1. CsTiTe2 (space group #15): DFT-HSE06 maximum site-projected spin moment 1.000 μB
2. Ga6AlP5As2 (space group #8), V_As^0 (site 2 of 2), 42-site supercell: r²SCAN+D3(BJ)-ATM total magnetic moment per cell 1 μB, maximum site-projected spin moment 0.180 μB